Within B2GP-PLYP-D3(BJ)//ωB97X-D3(BJ), gaseous Si(vinyl) (name: vinylsilicon) (remark: not checked against measurements) is found to have a vertical ionisation energy (VIE) of 6.90 eV, an adiabatic ionization energy of 6.73 eV, a vertical electron affinity (VEA) of 1.00 eV, an adiabatic electron affinity (AEA) of 1.04 eV and a VDE (anion) of 1.06 eV.
gaseous In(Me-amd) (name: (N,N'-dimethylacetamidinato)indium) was studied in r2SCAN-D4//ωB97X-D3(BJ) (remark: not checked against measurements), where its vertical ionisation energy (VIE) equals 7.17 eV and its adiabatic ionization energy equals 6.88 eV.
Within r2SCAN-D4//ωB97X-D3(BJ), gaseous WSF (name: fluorosulfidotungsten) (remark: not checked against measurements) is found to have a vertical ionisation energy (VIE) of 9.18 eV, an adiabatic ionization energy of 8.40 eV and a vertical electron affinity (VEA) of 1.56 eV.
Within r2SCAN-D4//ωB97X-D3(BJ), gaseous SiH2Cl2 (name: dichlorosilane (DCS)) (remark: this method's mean absolute error is over its lab check's limit) is found to have a vertical ionisation energy (VIE) of 11.05 eV and an adiabatic electron affinity (AEA) of 0.48 eV.
Within PBE0-D3(BJ)//ωB97X-D3(BJ), gaseous CF3NO (name: trifluoronitrosomethane) is found to have a vertical ionisation energy (VIE) of 10.85 eV and an adiabatic ionization energy of 9.74 eV.
Within B2GP-PLYP-D3(BJ)//ωB97X-D3(BJ), gaseous Te(NMe2)2 (name: bis(dimethylamido)tellurium) (remark: not checked against measurements) is found to have a vertical ionisation energy (VIE) of 7.83 eV, an adiabatic ionization energy of 7.03 eV, an adiabatic electron affinity (AEA) of 0.43 eV and a VDE (anion) of 1.50 eV.
gaseous MoCl5(NHMe) (name: pentachloro(methylamido)molybdenum) was studied in r2SCAN-D4//ωB97X-D3(BJ) (remark: not checked against measurements), where its vertical ionisation energy (VIE) equals 9.54 eV, its vertical electron affinity (VEA) equals 3.61 eV, its adiabatic electron affinity (AEA) equals 3.97 eV and its VDE (anion) equals 4.00 eV.
gaseous MeSO3H (name: methanesulfonic acid) was studied in r2SCAN-D4//ωB97X-D3(BJ) (remark: this method's mean absolute error is over its lab check's limit), where its vertical ionisation energy (VIE) equals 11.31 eV.
gaseous Fe(chd)(CO)2 (name: dicarbonyl(1,3-cyclohexadiene)iron) was studied in ωB97M-V//ωB97X-D3(BJ) (remark: not checked against measurements; the double hybrid and the other functionals disagree; a ground state's spin is unsure), where its vertical ionisation energy (VIE) equals 7.23 eV and its adiabatic electron affinity (AEA) equals 1.52 eV.
gaseous WCl6 (name: tungsten hexachloride) was studied in r2SCAN-D4//ωB97X-D3(BJ) (remark: not checked against measurements), where its vertical ionisation energy (VIE) equals 10.53 eV, its adiabatic ionization energy equals 10.06 eV, its vertical electron affinity (VEA) equals 3.58 eV, its adiabatic electron affinity (AEA) equals 3.84 eV and its VDE (anion) equals 3.88 eV.
Within B2GP-PLYP-D3(BJ)//ωB97X-D3(BJ), gaseous GaH2Br (name: bromodihydridogallium) is found to have a vertical ionisation energy (VIE) of 10.44 eV.
Within ωB97M-V//ωB97X-D3(BJ), gaseous Si(allyl)H3 (name: (allyl)silane) (remark: not checked against measurements) is found to have a vertical ionisation energy (VIE) of 9.38 eV and an adiabatic ionization energy of 8.78 eV.
gaseous SbI3 (name: antimony triiodide) was studied in r2SCAN-D4//ωB97X-D3(BJ) (remark: not checked against measurements), where its vertical ionisation energy (VIE) equals 8.73 eV, its AIE (cation rearranges) equals 8.79 eV and its adiabatic electron affinity (AEA) equals 2.34 eV.
Within ωB97M-V//ωB97X-D3(BJ), gaseous tBuF (name: tert-butyl fluoride) is found to have a vertical ionisation energy (VIE) of 11.46 eV and an adiabatic ionization energy of 10.38 eV.
gaseous ClO (name: chlorine monoxide) was studied in B2GP-PLYP-D3(BJ)//ωB97X-D3(BJ) (remark: not checked against measurements), where its vertical ionisation energy (VIE) equals 10.90 eV, its vertical electron affinity (VEA) equals 2.08 eV and its VDE (anion) equals 2.38 eV.
gaseous As(SH) (name: (sulfanyl)arsenic) was studied in B2GP-PLYP-D3(BJ)//ωB97X-D3(BJ) (remark: not checked against measurements), where its vertical ionisation energy (VIE) equals 8.22 eV, its adiabatic ionization energy equals 8.13 eV, its vertical electron affinity (VEA) equals 1.18 eV, its adiabatic electron affinity (AEA) equals 1.26 eV and its VDE (anion) equals 1.28 eV.